First-principles data

We ran r2SCAN+rVV10 on C₁₁H₁₃N₃O₃ [P2₁] and found that its E(VB) − E(VB−1) is 0.00 eV.